Computed values

compound; system; theory; remark; O(film)–W(electrode) contacts per unit interface area [per nm²]; minimum O(film)–W(electrode) interatomic distance d_min [Å]; average O(film)–W(electrode) contact distance [Å]; Zr(film)–W(electrode) contacts per unit interface area [per nm²]; minimum Zr(film)–W(electrode) interatomic distance d_min [Å]; average Zr(film)–W(electrode) contact distance [Å]
ferroelectric Pca2_1 Hf0.5Zr0.5O2(001) film sandwiched between Ti-terminated TiN(111) electrodes under short-circuit conditions; 8 cation planes thick, ordered alloy, rock-salt TiN strained to fit the film, abrupt single-domain model, polarization counted from cubic fluorite, with W in place of the metal of the electrode's first plane at its top interface, polarized away from the top interface, at the interface that the polarization points away from; r²SCAN+rVV10; "not checked against measurements; the film became distorted at an interface"; 22.7; 2.10; 2.18; 15.1; 2.79; 3.30